First-principles data

When CrTeBr (space group P-1) is calculated with optB88-vdW, the maximum site-projected spin moment is 3.172 μ_B.
We ran r2SCAN meta-GGA on N substituting for O in Ca4OCl6 (space group P63mc) (1 in 4) and found that its lattice parameter along the a axis is 9.066 Å, its lattice parameter c is 6.869 Å, its mean dopant–neighbour distance over the 4 closest atoms is 2.295 Å and its per-atom volume change ΔV/V<sub>0</sub> is 0.526 %.
We ran DFT (PBEsol) on Al substituting for Si in U4Re7Si6 (space group Im-3m) (1 in 12) and found that its N(E) within ~0.4 eV of E<sub>F</sub> is 0.906 states/eV per atom.
When CaIrGaAl (space group No. 160) is calculated with r2SCAN+SOC (remark: doubtful: it includes the strain energy of another functional's geometry), the E<sub>f</sub> is -0.67 eV per atom.
When ZrNiSi (space group P4/nmm) is calculated with DFT (PBEsol), the lowest zone-center optical phonon frequency (negative if imaginary) is 145.5 cm⁻¹.
We ran DFT (PBEsol) on the (001) face of SrIrO<sub>4</sub> (space group No. 15) (5.1 Å thin film) and found that its N(E) within ~0.2 eV of E<sub>F</sub> is 0.780 states/eV per atom.
When a neutral Pu-site vacancy in PuWC<sub>2</sub> (space group No. 62) (32-atom supercell, elemental reference states) is calculated with DFT (PBEsol), the E<sub>form</sub> is 6.11 eV.
When the (111) face of CdO (space group No. 223) (5.4 Å thin film) is calculated with r2SCAN+rVV10 (remark: doubtful: it includes the strain energy of another functional's geometry), the surface energy γ is 0.77 J m-2. In the lab, CdO (Fm-3m) shows a mean surface energy of 0.5 J/m² (rough surface enthalpy from heat of dissolution of powder, heat of solution calorimetry).